Calculated properties

With ωB97X-D3(BJ), we obtain for gaseous Ni(CO)3(OH2) (name: aquatricarbonylnickel) a θ_max(C–Ni–O) of 104 degrees.